Calculated properties

alpha-gallium nitride, iron at an interstitial site (Feᵢ), lowest-energy configuration for each charge state / hybrid DFT (HSE06) (remark: not checked against measurements) / charge-state +2 relaxation volume, Fermi level pinned to the valence band edge 12.8 Å3 / relaxation volume ΔV_rel of the +2 charge state, Fermi energy at the conduction band edge 25.0 Å3 / strain derivative of the defect formation energy, dE_f/dε, for biaxial tension in the (001) plane, q = +2, EF at the VBM -312 meV/% / lowest slope of formation energy vs. tensile strain among defect orientations, uniaxial stress along [100], charge +2, Fermi level at the valence band maximum -117 meV/% / max. dE_f/dε over orientations (uniaxial stress ∥ [100], tensile ε > 0, q = +2, EF = E_VBM) -101 meV/%
substitutional Ag at a lattice site 0.8 Å below the stepped Ru(101̄5) surface / RPBE on rescaled rev-vdW-DF2 geometries (remark: the same calculation in rev-vdW-DF2 missed its lab check on pure metals) / substitutional formation energy E_form (Ag supplied by solid silver, Ru removed to solid ruthenium) 0.44 eV / energy of the impurity at this site relative to the same kind of site 3.9 Å deep (negative means more stable here) -1.30 eV